Computed values

Q: What does r2SCAN+rVV10 give for La-doped antipolar orthorhombic Pbca Hf0.5Zr0.5O2 with 6.25% La on the cation sites and 1.56% charge-compensating O vacancies on the O sites (Hf15Zr15La2O63 SQS supercell, one configuration, matched to the polar phase's (001) plane at +1% biaxial strain, own lowest-energy orientation)?
A: The ECN of O is 3.4 and the average bond length of O is 2.149 Å.

Task: estimate the r2SCAN ΔSCF on r2SCAN+rVV10 geometries result for a surface Si atom (bonded to 3 N, and to O of the adsorbate; 2.3 Å below the adsorbate-free surface's top heavy atom) beside reacted RuCpEt(CO)2 (inserted into a surface Si-N bond) on amorphous Si3N4 with 4.3 NH2 and 4.3 NH per nm² (coverage 0.86 per nm²) (remark: its lab check passed, but had no case like this; one small patch, and a learned potential made the glass; the surface is metastable, as it has a lower form; other products may be lower).
Answer: BE(Si 2p3/2) relative to E_vac of the surface prior to adsorption (single-line experimental calibration) 105.32 eV, silicon 2p3/2 core-electron binding energy shift (ΔCEBE) from the same level in the substrate 0.08 eV, initial-state contribution to the substrate-referenced silicon 2p3/2 binding-energy shift 0.02 eV and Si 2p3/2 core-level shift from the substrate line (final-state part only) 0.06 eV

Q: What does ωB97M-V/C-PCM//B3LYP-D4 give for the aqueous cleavage of the Si-N bond of Si(NH2)3-NHSiH3 (a cluster model of silicon nitride) by acetic acid (associative pathway, 3 additional explicit waters, etchant concentration 1 mol/L) (remark: this method missed its lab check; the change with temperature is unreliable; probably overstates the barrier, as another protonated group would leave first; ωB97M-V's Si-N barriers are far below those from measured etch rates)?
A: The log10 k (Eyring, per bond, k in s⁻¹, 80 °C, 1 M etchant) is -1.7.

Task: estimate the ωB97M-V//ωB97X-D3(BJ) result for the gas-phase ion-pair formation e⁻ + Zn(MeCp) → Zn⁺ + MeCp⁻ + e⁻ (remark: not checked against measurements).
Answer: reaction threshold energy from thermochemistry at 0 K 8.36 eV